Calculated properties

Compound & Method & Freeze-out temperature [K] \\
\hline
GaAs doped with Ge to 2×10¹³ cm⁻³ at a strain of +0.3% & effective-mass theory with HSE06 parameters and dopant level, in ionisation statistics & 39.3 \\
+0.42%-strained Si with Ga concentration 3.5×10¹³ cm⁻³ & effective-mass theory with HSE06 parameters and dopant level, in ionisation statistics & 57.5 \\